Simulation summary

[GGA-PBEsol] wurtzite CaO with 8 Zn on Ca sites in a 16-formula-unit supercell, quasi-random site occupation (one cell), zero-stress geometry (remark: not checked against measurements; the wurtzite cell's phonons weren't tested): energy relative to the rock-salt phase = 15.1 meV per formula unit